With AM05+U, we obtain for Am1 O2 [P4$_{2}$/mnm] (remark: doubtful: it includes the strain energy of another functional's geometry) a total energy relative to the CaF₂-type structure of 93.72 meV atom⁻¹.
Calculations on O2 V1 [I4$_{1}$/amd] with optB86b-vdW (remark: doubtful: it includes the strain energy of another functional's geometry) yield a total energy relative to the CaF₂-type structure of -236.4 meV atom⁻¹.
Calculations on monoclinic HfO$_{2}$ with r²SCAN yield a total energy relative to the CaF₂-type structure of -83.71 meV atom⁻¹.